Computed values

| formula | symmetry | case | functional | remark | substitution energy E_sub [eV] |
|---|---|---|---|---|---|
| rhombohedral RbScTe2 | R3m, No. 160 | selenium-for-tellurium substitution (site 2 of 2), site fraction 1/14 | HSE06 | doubtful: it includes the strain energy of another functional's geometry | -0.57 |
| tetragonal BeCd4Te5 | I-4, No. 82 | gold-for-cadmium substitution, site fraction 1/12 | HSE06 | doubtful: it includes the strain energy of another functional's geometry | 1.91 |